Simulation summary

1. Re$_2$Al (I4/mmm, tetragonal), manganese replacing rhenium, 1 in 18: revPBE electronic density of states near the Fermi level (within about 0.4 eV) 0.452 states/eV per atom
2. TiOHCl (Pmm2, orthorhombic): PBEsol electronic density of states near the Fermi level (within about 0.4 eV) 0.448 states/eV per atom, spin polarization near the Fermi level -0.79 %, maximum atom-resolved spin moment 0.782 Bohr magnetons